DFT results

Ti5Cr [P4/mmm, No. 123] by DFT-LDA (remark: doubtful: it includes the strain energy of another functional's geometry) → heat of formation 0.08 eV atom⁻¹
Cd3PFI2 [Pm, No. 6] by r2SCAN meta-GGA → heat of formation -0.88 eV atom⁻¹
ScGaAl2N4 [P2/m] by DFT-LDA → heat of formation -1.46 eV atom⁻¹
ScIr2AuB2 [Cmmm, No. 65] by PET-OMat-S (machine-learned potential) → heat of formation -0.33 eV atom⁻¹
HCoO2 [Cmc2_1, No. 36] by r2SCAN meta-GGA (remark: doubtful: it includes the strain energy of another functional's geometry) → heat of formation -1.23 eV atom⁻¹
ZrZnCuIn [F-43m, No. 216] by r2SCAN meta-GGA → heat of formation -0.18 eV atom⁻¹
LiLuTe2 [R-3m, No. 166] by rSCAN (remark: doubtful: it includes the strain energy of another functional's geometry) → heat of formation -1.45 eV atom⁻¹
MgSc2Zr [P4/mmm, No. 123] by r2SCAN+SOC (remark: doubtful: it includes the strain energy of another functional's geometry) → heat of formation -0.05 eV atom⁻¹